DFT results

Task: estimate the SevenNet-l3i5 (machine-learned potential) result for IrNi$_{3}$Si$_{4}$ (#26).
Answer: Voigt–Reuss–Hill shear modulus 49.65 GPa, VRH-averaged elastic modulus E 136.0 GPa, ν$_{VRH}$ 0.369, longitudinal wave velocity of the polycrystalline aggregate 5.564 km/s, transverse acoustic velocity v$_{T}$ in polycrystalline form 2.533 km/s and Θ$_{D}$ (elastic) 362.6 K